Calculated properties

compound & case & theory & Al-O Wiberg bond order (bond to the leaving group) \\
\hline
second saddle point along the reaction path for Al–O bond rupture by HF in water-solvated AlF$_2$(H$_2$O)-OAl(OH)$_2$(H$_2$O) (cluster model for Al$_2$O$_3$) & 3 further explicit waters, etchant at 1 mol/L, a path on which the metal first binds the new group; at this point: Al-O breaks & ωB97M-V/SMD//B3LYP-D4 & 0.09 \\